When a gain peak (mostly the antisymmetric deformation of CH3 bonded to Si) in the infrared difference spectrum (after less before, reacting groups only, field normal to the surface, 20 cm-1 line width) of the step O-H* + SiMe3(NMe2) → O-SiMe3* + HNMe2 on α-quartz SiO2(0001) with 9.7 geminal silanols per nm² (1.4 nm² cell) is calculated with r2SCAN+rVV10 (remark: not checked against measurements; the product may have lower forms), the IR band strength gained per cell, quoted for a single line with the same peak height is 7.2 km/mol.
When K on Ga's site in wurtzite GaN [P63mc] (charge 0, spin 1, about Cs symmetry, nucleus: Ga with 4 N at 1.94 to 2.00 Å, 4.95 Å from the atom with the most spin) is calculated with r2SCAN on HSE06 geometries (remark: the isotropic part lacks core polarization; in a test radical the isotropic part was over 25% off the all-electron value), the Fermi contact term for ⁶⁹Ga is -4.70 MHz and the anisotropic part (A∥ − a_iso)/2 of the ⁶⁹Ga hyperfine interaction is 0.09 MHz.
When the etch step (*Ge)(*GeH)2GeF + F2(g) → (*Ge)(*GeH)GeF2 + *GeHF (F2 breaking the Ge-Ge chain bond) on hydrogen-terminated germanium (110) with one Ge-H bond per top-layer atom (supercell cross-section 1.36 nm²) is calculated with r2SCAN+rVV10 (remark: not checked against measurements; the molecule's second half may instead land elsewhere or escape), the reaction energy ΔE_r (product relative to isolated reactants) is -5.72 eV.
We ran LAK on r2SCAN geometries on an In atom (bonded to 6 O at 2.09 to 2.30 Å) in amorphous In-Ga-Zn oxide (In:Ga:Zn = 4:1:1) (defect-free, quenched sample 5) (remark: such values missed their lab check, which had only other elements; a learned potential made the glass; the sign means little, as η is near 1) and found that its ¹¹⁵In nuclear quadrupole coupling constant (C_Q) is 161 MHz.
When a single Co adatom on the Ru(0001) surface alloy with 25 at.% Bi in the outermost layer is calculated with transition-state theory on RPBE with PBEsol's prefactor (remark: not checked against measurements; the adatom is metastable, as it's lower once it enters or rearranges the surface; the clean slab's structure differs between functionals; the added element's arrangement is assumed), the site-to-site jump frequency per path along the easiest direction at 25 °C is 0.030 s⁻¹, the site-to-site jump frequency per path along the easiest direction at 100 °C is 22 s⁻¹, the site-to-site jump frequency per path along the easiest direction at 250 °C is 40000 s⁻¹ and the site-to-site jump frequency per path along the easiest direction at 400 °C is 2.6e+06 s⁻¹.
We ran DFT (LDA) on an α-In2Se3-type monolayer of In2SeTe2 (Te-In-Se-In-Te from the bottom) (relaxed from a polar start, fourfold metal below and sixfold above) (remark: not checked against measurements) and found that its a is 4.209 angstrom, its thickness from atomic positions (z_max − z_min) is 6.93 angstrom, its z_X,mid − (z_M1 + z_M2)/2 is 0.471 angstrom, its OOP 2D polarization (positive when pointing up) is -9.3 pC/m and its change in electrostatic potential from the vacuum below to the vacuum above is -1.051 V.
When the Sn_{Al} defect in Al3Ni2 [P-3m1, no. 164] (most favorable crystallographically distinct site, rich conditions limited only by the pure elements or spontaneous vacancies, no other intermetallics or compounds included) is calculated with optB86b-vdW on r2SCAN geometries (remark: not checked against measurements), the dissolution energy of Sn from bulk Sn (Ni-rich) is -0.28 eV and the dissolution energy of Sn from bulk Sn (Al-rich) is 0.75 eV.
When a Ga atom (neighbours O at 1.82, 1.85, 1.91 and 2.04 Å; nearest metal Ga at 2.98 Å; 4.96 Å from the defect) at an O vacancy holding one H (charge 0; as H on metal; the missing O was bonded to 3 Ga; nearest metals Ga at 1.9 Å, Ga at 1.9 Å, Ga at 2.5 Å, Ga at 3.3 Å and Ga at 3.5 Å) in a-In-Ga-O (cation ratio In:Ga = 1:5) is calculated with DFT (r2SCAN) (remark: a learned potential made the glass; this form is never the stable one in HSE06), the s-orbital spin population in the atom's PAW sphere is 0.013 electrons, the p contribution to the atom's net spin in its projector augmented-wave (PAW) sphere is 0.026 electrons and the d contribution to the atomic spin moment inside the PAW sphere is 0.013 electrons.